DFT results

Σ17(223) GB in Cu
functional: PET-MAD (a learned potential, grain ang: 20, relaxed ang: 15)
boundary energy: 0.7 J/m²
excess volume: 0.127 Å